First-principles data

With r²SCAN, we obtain for ZnIr3V2 (P4/mmm, no. 123) a C11 of 485 GPa, a C12 of 109 GPa, a C13 of 192 GPa, a C33 of 342 GPa, a C44 of 140 GPa and a C66 of 94.3 GPa.
With r²SCAN, we obtain for Zr2CoSn2 (C2/m) a C46 of -3.2 GPa.
Calculations on Ga2Mg2Se5 (P-3m1, no. 164) with r²SCAN+rVV10 yield a C11 of 98.8 GPa, a C12 of 36.5 GPa, a C13 of 15.0 GPa, a C33 of 55.9 GPa, a C44 of 14.5 GPa and a C14 of 1.6 GPa.
Calculations on RuCoSrO6 (P312, no. 149) with r²SCAN+U yield a C11 of 233 GPa, a C12 of 123 GPa, a C13 of 59.3 GPa, a C33 of 112 GPa, a C44 of 39.0 GPa and a C15 of -18.7 GPa.
Calculations on IrCa5 (Pnma, no. 62) with r²SCAN yield a C44 of 11.4 GPa, a C55 of 21.9 GPa and a C66 of 19.5 GPa.
Calculations on Ca5Al2 (Ibam) with r²SCAN yield a C44 of 22.1 GPa, a C55 of 19.6 GPa and a C66 of 23.7 GPa.
With r²SCAN+rVV10, we obtain for C15H12Br2O (Cc, no. 9) a C46 of 1.6 GPa.
With r²SCAN, we obtain for BiSnTi (Fddd, no. 70) a C44 of 34.5 GPa, a C55 of 52.3 GPa and a C66 of 44.8 GPa.
Calculations on C13H15NO2 (P-1, no. 2) with r²SCAN+rVV10 yield a C11 of 22.2 GPa, a C12 of 9.6 GPa, a C13 of 12.1 GPa, a C22 of 17.4 GPa, a C23 of 8.6 GPa and a C33 of 31.5 GPa.
Calculations on Sc5Ir4Pd (P4/mmm) with r²SCAN yield a C11 of 279 GPa, a C12 of 89.1 GPa, a C13 of 125 GPa, a C33 of 232 GPa, a C44 of 75.8 GPa and a C66 of 69.7 GPa.
Calculations on AlSiAs3 (Pnma, no. 62) with r²SCAN yield a C44 of 51.9 GPa, a C55 of 59.9 GPa and a C66 of 47.1 GPa.
With r²SCAN, we obtain for NiCaGe2Si (I4mm, no. 107) a C11 of 138 GPa, a C12 of 67.7 GPa, a C13 of 69.4 GPa, a C33 of 154 GPa, a C44 of 52.2 GPa and a C66 of 44.0 GPa.
Calculations on Au5Cu6Pd (Immm, no. 71) with r²SCAN yield a C11 of 216 GPa, a C12 of 144 GPa, a C13 of 140 GPa, a C22 of 179 GPa, a C23 of 144 GPa and a C33 of 215 GPa.
With r²SCAN+rVV10, we obtain for BaSbSe2F (P-1, no. 2) a C44 of 12.2 GPa, a C55 of 14.1 GPa, a C66 of 15.2 GPa, a C14 of 1.4 GPa, a C15 of 2.8 GPa and a C16 of 0.1 GPa.
Calculations on Al4Pt3RhCa2 (P-4m2, no. 115) with r²SCAN yield a C11 of 157 GPa, a C12 of 89.8 GPa, a C13 of 99.4 GPa, a C33 of 159 GPa, a C44 of 38.7 GPa and a C66 of 51.8 GPa.
Calculations on C16H6AuCuF10N2 (P1) with r²SCAN+rVV10 yield a C45 of -0.7 GPa, a C46 of -4.1 GPa and a C56 of -1.1 GPa.
Calculations on C13H12Cl2N4OPb (P-1, no. 2) with r²SCAN+rVV10 yield a C44 of 23.1 GPa, a C55 of 9.8 GPa, a C66 of 7.4 GPa, a C14 of -5.6 GPa, a C15 of 4.5 GPa and a C16 of -5.0 GPa.
With r²SCAN+U, we obtain for CoCuYBaO5 (P4mm, no. 99) a C11 of 264 GPa, a C12 of 166 GPa, a C13 of 69.6 GPa, a C33 of 128 GPa, a C44 of 51.1 GPa and a C66 of 127 GPa.
Calculations on CaY2IrO6 (P21/c) with r²SCAN yield a C11 of 243 GPa, a C12 of 130 GPa, a C13 of 101 GPa, a C22 of 261 GPa, a C23 of 119 GPa and a C33 of 173 GPa.
With r²SCAN, we obtain for PdCa2As2 (C2/m, no. 12) a C46 of -7.8 GPa.
With r²SCAN+U, we obtain for CoSrP2O7 (P2_1/c, no. 14) a C44 of 34.6 GPa, a C55 of 46.5 GPa, a C66 of 49.2 GPa, a C15 of -13.8 GPa, a C25 of -11.7 GPa and a C35 of -0.2 GPa.
Calculations on AlMo5V6 (Immm, no. 71) with r²SCAN yield a C11 of 325 GPa, a C12 of 151 GPa, a C13 of 190 GPa, a C22 of 366 GPa, a C23 of 149 GPa and a C33 of 317 GPa.
Calculations on SrCa7Mn6Ti2O23 (P1) with r²SCAN+U yield a C45 of 4.3 GPa, a C46 of 1.4 GPa and a C56 of -0.3 GPa.
With r²SCAN, we obtain for Au3Ag4Pd (C2/m, no. 12) a C11 of 192 GPa, a C12 of 103 GPa, a C13 of 97.0 GPa, a C22 of 154 GPa, a C23 of 126 GPa and a C33 of 176 GPa.
With r²SCAN+rVV10, we obtain for AgSrSbSe3 (P2_1/m, no. 11) a C46 of -2.3 GPa.
With r²SCAN+rVV10, we obtain for C9H7FeO4 (P-1) a C24 of -4.8 GPa, a C25 of -1.1 GPa, a C26 of -2.1 GPa, a C34 of 3.7 GPa, a C35 of -1.4 GPa and a C36 of 2.1 GPa.
With r²SCAN, we obtain for RuEu3O7 (Cmcm, no. 63) a C44 of 62.4 GPa, a C55 of 94.7 GPa and a C66 of 73.2 GPa.
With r²SCAN, we obtain for RhLaAsO (P4/nmm, no. 129) a C11 of 184 GPa, a C12 of 58.8 GPa, a C13 of 71.6 GPa, a C33 of 117 GPa, a C44 of 45.3 GPa and a C66 of 41.1 GPa.
With r²SCAN, we obtain for Ba2IrO3 (Immm) a C44 of 41.4 GPa, a C55 of 38.2 GPa and a C66 of 44.4 GPa.
Calculations on W3Ti2 (R-3m, no. 166) with r²SCAN yield a C11 of 327 GPa, a C12 of 178 GPa, a C13 of 169 GPa, a C33 of 321 GPa, a C44 of 84.6 GPa and a C14 of 3.4 GPa.
With r²SCAN, we obtain for Pt2IrBa8 (C2/m, no. 12) a C44 of 9.8 GPa, a C55 of 11.1 GPa, a C66 of 10.1 GPa, a C15 of 1.3 GPa, a C25 of 1.2 GPa and a C35 of 1.4 GPa.
With r²SCAN, we obtain for NiPd2 (C2/m) a C11 of 250 GPa, a C12 of 116 GPa, a C13 of 147 GPa, a C22 of 274 GPa, a C23 of 141 GPa and a C33 of 237 GPa.